DFT results

Ag2Mg2CO in R3m, #160
functional: MACE-MPA-0 (machine-learned potential)
V/N: 14.3 Å³/atom

TeCrO6 in Pm, #6
functional: r2SCAN+rVV10
V/N: 13.7 Å³/atom

TaVSe5 in Cmmm, #65
functional: PET-MAD-S 1.6 (machine-learned potential)
V/N: 37.0 Å³/atom

GeSb2S4 in R3m
functional: rev-vdW-DF2
V/N: 23.2 Å³/atom